{"compound": "Al4GeO8", "space_group": "C2/m", "method": "hybrid DFT (HSE06)", "volume [Å³ per atom]": 9.9}
{"compound": "Rb4BeNb2Te8", "space_group": "No. 2", "method": "r2SCAN+rVV10", "volume [Å³ per atom]": 38.8}
{"compound": "BaAg2Te2", "space_group": "No. 62", "method": "HSE06+D3", "volume [Å³ per atom]": 28.3}
{"compound": "Ag7Au11In2", "space_group": "No. 164", "method": "DFT (r2SCAN)", "volume [Å³ per atom]": 17.8}
{"compound": "MgScHf2N4", "space_group": "Pmma", "method": "DFT (r2SCAN)", "volume [Å³ per atom]": 11.3}
{"compound": "Sc5Th2Zr3C2N8", "space_group": "No. 8", "method": "DFT (r2SCAN)", "volume [Å³ per atom]": 13.2}
{"compound": "CoZn3", "space_group": "No. 221", "method": "r2SCAN+rVV10", "volume [Å³ per atom]": 12.5}
{"compound": "LaBiOS2", "space_group": "P21/m", "method": "DFT (r2SCAN)", "volume [Å³ per atom]": 23.4}